Simulation summary

Within r2SCAN, a (0 0 1)-oriented Ba3MgSi2O8 surface (C2/c, monoclinic) is found to have an ionisation energy of 5.5 eV. Within r2SCAN+rVV10, Cs2Ag2ZrTe4 (C222, orthorhombic) is found to have a shear modulus of 13 GPa and a Young's modulus of elasticity of 32 GPa.